| Formula | Symmetry | Method | Remark | ΔH_mix relative to NbO2 (R3m) and NbS2 (R3m) [meV/atom] |
|---|---|---|---|---|
| Nb2S3O | Pm, no. 6 | DFT (LDA) | doubtful: it includes the strain energy of another functional's geometry | 16.62 |
| Nb2SO3 | Pm, no. 6 | rVV10 | doubtful: the cell and its end members may not have kept one structure | 23.82 |